DFT results

bixbyite In2O3 in Ia-3, S on O's site, in its lowest form at each charge
functional: DD-r2SCAN
remark: not checked against measurements
defect relaxation volume for q = 0: 13.6 Å³
lowest (most negative or least positive) strain derivative of the formation energy among defect orientations, (001) biaxial tension, q = 0: -183 meV/%
biaxial strain coefficient of the defect formation energy ((001) plane, tensile positive), highest value over all orientations, charge state 0: -116 meV/%
minimum ∂E$_{form}$/∂ε over orientations, uniaxial tension along [110] with lateral relaxation, charge state 0: -109 meV/%
maximum ∂E$_{form}$/∂ε over orientations, uniaxial tension along [110] with lateral relaxation, charge state 0: -7 meV/%

wurtzite GaN in P63mc, B on Ga's site next to a vacancy of Ga, in the lowest form on its migration path
functional: DFT (r2SCAN)
remark: a rival form or path lies close; not checked against measurements
V$_{rel}$ (q = -3, E$_F$ = VBM): -8.8 Å³
ΔV$_{rel}$ (q = -3, E$_F$ = E$_C$): -25.9 Å³